Simulation summary

With r2SCAN+rVV10, we obtain for C21H14ClNO (space group P-1) an energy separation between the two highest valence bands of 0.01 eV.
Calculations on C10H22PPt (space group P-1) with r2SCAN+rVV10 yield an energy separation between the two highest valence bands of 0.00 eV.